Simulation summary

| Formula | Space group | Case | Method | Remark | Square-wire resistivity at 295 K (5 nm wide) [μΩ cm] | Square-wire resistivity at 295 K (10 nm wide) [μΩ cm] | Square-wire resistivity at 295 K (20 nm wide) [μΩ cm] | Square-wire resistivity at 295 K (50 nm wide) [μΩ cm] |
|---|---|---|---|---|---|---|---|---|
| CuS2 (copper disulphide) | #58 | orientation-averaged, single crystal, diffuse surface scattering (p = 0) | PBEsol + a Boltzmann size-effect model | not checked against measurements; its bulk resistivity comes from a calculation that missed its lab check | 44.8 | 31.9 | 25.6 | 22.1 |